HISS run on RbTlCdSe2 (space group C2/m), (010) surface, 8.8 Å film finished: calculated lowest direct bandgap = 2.759 eV